{"formula": "tetragonal CaCoSi3", "sg": "I4mm", "xc": "r2SCAN meta-GGA", "colour CIELAB (L*)": 77, "colour CIELAB (a*)": 2, "colour CIELAB (b*)": 2, "colour CIELAB (C*)": 2}
{"formula": "orthorhombic La2MgIr2", "sg": "Immm", "xc": "r2SCAN meta-GGA", "interband ε2 (3 eV)": 18, "interband ε2 (5 eV)": 8.7}
{"formula": "tetragonal WBe12", "sg": "I4/mmm", "xc": "r2SCAN meta-GGA", "shear modulus [GPa]": 170, "Young's modulus [GPa]": 369, "Poisson ratio": 0.09, "density [g/cm³]": 4.47, "hydrostatic bulk modulus [GPa]": 149, "universal anisotropy index": 0.09}
{"formula": "hexagonal MgAgIn", "sg": "P-62m", "xc": "r2SCAN meta-GGA", "shear modulus [GPa]": 13.3, "Young's modulus [GPa]": 37.3, "Poisson ratio": 0.40, "density [g/cm³]": 6.73, "hydrostatic bulk modulus [GPa]": 59.8, "universal anisotropy index": 8.8}
{"formula": "Sr2Al3Si4", "sg": "Cmce", "xc": "r2SCAN meta-GGA", "electrons per atom (filled shells, Al 3p)": 2.1, "band centre from the Fermi level (filled shells, Al 3p) [eV]": -4.17, "electrons per atom (filled shells, Si 3p)": 3.1, "band centre from the Fermi level (filled shells, Si 3p) [eV]": -2.61}
{"formula": "GaS", "sg": "R-3m", "xc": "r2SCAN+rVV10", "gap slope with pressure [meV/GPa]": -173, "calculated gap slope with log volume [eV]": 5.17, "calculated least direct gap slope with log volume [eV]": 0.49, "hydrostatic bulk modulus [GPa]": 29.8, "measured": "GaS (P63/mmc): bulk modulus 37 GPa"}
{"formula": "monoclinic Na4Fe2O5", "sg": "P2_1/c", "xc": "r2SCAN+U", "shear modulus [GPa]": 32.0, "Young's modulus [GPa]": 82.3, "Poisson ratio": 0.29, "density [g/cm³]": 3.20, "hydrostatic bulk modulus [GPa]": 64.5, "universal anisotropy index": 0.44}
{"formula": "Mg5WIr6", "sg": "Immm", "xc": "r2SCAN meta-GGA", "mean Bader charge (Mg) [e]": 1.62, "mean Bader charge (W) [e]": 1.26, "mean Bader charge (Ir) [e]": -1.56}
{"formula": "Nb3Sb(PO4)6", "sg": "R3", "xc": "r2SCAN meta-GGA", "r2SCAN gap without the coupling [eV]": 1.98}
{"formula": "monoclinic GaSe", "sg": "C2/m", "xc": "r2SCAN+rVV10", "elastic constant (C46) [GPa]": -10.8}
{"formula": "trigonal La3Pd9PtB2", "sg": "P-3m1", "xc": "r2SCAN meta-GGA", "absorption of a small sphere in water (400 to 700 nm) [μm²/μm³]": 18, "absorption of a small sphere in water (700 to 1350 nm) [μm²/μm³]": 5.3}
{"formula": "tetragonal Pb2ZrTiO6", "sg": "P4mm", "xc": "HSE06 hybrid DFT", "calculated least direct gap [eV]": 3.94, "calculated band gap with spin-orbit coupling [eV]": 3.19, "calculated least direct gap with spin-orbit coupling [eV]": 3.65}
{"formula": "monoclinic SrCu2(TeO3)2Cl2", "sg": "P2_1", "xc": "r2SCAN meta-GGA", "elastic constant (C44) [GPa]": 42.5, "elastic constant (C55) [GPa]": 20.8, "elastic constant (C66) [GPa]": 23.5, "elastic constant (C15) [GPa]": 2.0, "elastic constant (C25) [GPa]": -0.7, "elastic constant (C35) [GPa]": -1.3}
{"formula": "Sc5Te2", "sg": "Cmcm", "xc": "r2SCAN meta-GGA", "nearest neighbours (Sc–Te) [Å]": 2.91, "nearest neighbours (Sc–Sc) [Å]": 2.96}
{"formula": "rhombohedral Ca3Pt8Ag", "sg": "R3m", "xc": "r2SCAN meta-GGA", "states at the Fermi level per eV per atom of its element (Ca 3d)": 0.22, "states at the Fermi level per eV per atom of its element (Pt 5d)": 0.56, "states at the Fermi level per eV per atom of its element (Ag 4d)": 0.024}
{"formula": "triclinic C16H10AgClN4O6", "sg": "P-1", "xc": "r2SCAN + SOC", "valence spin splitting [meV]": 0.00, "valence spin splitting coefficient α [eV Å]": 0.00, "conduction spin splitting [meV]": 0.00, "conduction spin splitting coefficient α [eV Å]": 0.00}
{"formula": "hexagonal Ca3PtGa3Ge2", "sg": "P-62m", "xc": "r2SCAN meta-GGA", "states at the Fermi level per eV per atom of its element (Ca 3d)": 0.18, "states at the Fermi level per eV per atom of its element (Pt 5d)": 0.093, "states at the Fermi level per eV per atom of its element (Ga 4s)": 0.046, "states at the Fermi level per eV per atom of its element (Ga 4p)": 0.25, "states at the Fermi level per eV per atom of its element (Ge 4s)": 0.007, "states at the Fermi level per eV per atom of its element (Ge 4p)": 0.32}
{"formula": "trigonal GdTbO2S", "sg": "P3m1", "xc": "r2SCAN meta-GGA", "nearest neighbours (Gd–O) [Å]": 2.29, "nearest neighbours (Tb–O) [Å]": 2.29, "nearest neighbours (Tb–S) [Å]": 2.89}
{"formula": "orthorhombic BaNiSb2", "sg": "Cmcm", "xc": "r2SCAN+rVV10", "shear modulus [GPa]": 31.0, "Young's modulus [GPa]": 80.0, "Poisson ratio": 0.29, "density [g/cm³]": 7.04, "hydrostatic bulk modulus [GPa]": 62.6, "universal anisotropy index": 0.16}
{"formula": "orthorhombic KScUSe5", "sg": "Cmcm", "xc": "r2SCAN+rVV10", "volume [Å³/atom]": 26.5}
{"formula": "tetragonal CaGaBi2", "sg": "P4/nmm", "xc": "r2SCAN+rVV10", "colour CIELAB (L*)": 84, "colour CIELAB (a*)": -1, "colour CIELAB (b*)": 0.00, "colour CIELAB (C*)": 1}
{"formula": "tetragonal Sc3HfNi4", "sg": "I4/mmm", "xc": "r2SCAN meta-GGA", "reflectance (450 nm) [%]": 37, "reflectance (550 nm) [%]": 35, "reflectance (633 nm) [%]": 35, "reflectance (650 nm) [%]": 36}
{"formula": "BaCN2", "sg": "R-3c", "xc": "r2SCAN meta-GGA", "field gradient Vzz (N) [×10²¹ V/m²]": -1.08, "field gradient's asymmetry (N)": 0.77, "quadrupole coupling size (N) [MHz]": 0.532, "highest NQR line (N) [MHz]": 0.502}
{"formula": "triclinic KCu3F6", "sg": "P1", "xc": "r2SCAN meta-GGA", "formation energy [eV/atom]": -1.93}